Simulation summary

wurtzite MgTe [P63mc] by PET-OMat-S (machine-learned potential) => isotropic average of the lattice thermal conductivity tensor at 300 K 12.64 W/m·K, in-plane (⊥ c) lattice thermal conductivity at 300 K 11.99 W/m·K, c-axis component of the lattice thermal conductivity tensor at 300 K 13.95 W/m·K, mean κ_lat of the monoisotopic crystal at T = 300 K 13.15 W/m·K